| crystal | symmetry | system | functional | remark | result |
|---|---|---|---|---|---|
| NbZr2HfN4 | R3m, no. 160 | (11-20)-oriented surface, d_slab = 4.8 Å | HSE03 | - | DOS near E_F (about ±0.2 eV) 0.411 states/eV per atom |
| Hg2Ge2P3As | C2, no. 5 | Si at the P position (Si(P)) (site 2 of 2), 1 in every 12 substituted | TM | doubtful: it includes the strain energy of another functional's geometry | energy of substitution 0.86 eV |
| AlB2-type CrB2 | - | (10-11)-oriented surface, d_slab = 5.8 Å | PET-OMat-S (machine-learned potential) | - | surface energy γ 1.51 J/m^2 |
| BaIrPtGa2 | P4/nmm | - | DFT (PBEsol) | without LO-TO splitting | maximum zone-center phonon frequency (no LO-TO splitting) 226 cm^-1 |